Calculated properties

formula, space group, case, observed, theory, remark, work function [eV]
D022 titanium trialuminide, -, "(100) surface, 7.6 Å thick", -, WC, -, 4.4
TaNbSb2, Imm2, "(100) surface, 3.7 Å thick", -, PBEsol, -, 4.8
W3S4Se2, -, "Se-site Sb (SbSe) in a sheet, dopant: Sb, 25%", -, r²SCAN, doubtful, 5.8
NbCd3, -, "film, in (111) orientation,, thickness of about 12 Å, with substitution of the outermost Cd by Ag", -, PBE, -, 4.2
SnCuO2, P4mm, "sheet, 2 layers", -, revPBE+D3(BJ), doubtful, 5.1
Ni2AsBi, P-6m2, "(11-20) surface, 5.7 Å thick", -, PBEsol, -, 4.5
CoFe, R-3m, "(11-20) surface, 7.5 Å thick", -, PBE, -, 4.1
orthorhombic PtSi, Pnma, "(010) surface, 3.6 Å film", PtSi (Pnma): work function = 4.97 eV, PBE, -, 5.1
auricupride (AuCu3), -, "(111) surface, 6.6 Å thick", -, PBE+D3(BJ), -, 4.8
TiCuAl2, P4/mmm, "(110) surface, 6.0 Å film", -, rev-vdW-DF2, -, 4.4
SnSe2 (tin(IV) selenide), -, "Sn-site Bi (BiSn) in a sheet, dopant: Bi, 8.33%", -, LDA, -, 6.1
Hf2Ta3, C2/m, "(100) surface, 20.7 Å thick", -, PBEsol, -, 3.4
TiSnS2Se2, P2/m, "sheet, 2 layers", -, RPBE, -, 5.9
AgPAsI, Pmm2, "(110) surface, 8.2 Å thick", -, PBE+D3(BJ), -, 5.1
L12 NbZn3, -, "(111) surface, 9.1 Å thick", -, r²SCAN, -, 4.3
ScNbGa2, -, "film, in (110) orientation,, thickness of about 8 Å, with substitution of the outermost Nb by Ta", -, r²SCAN, -, 3.8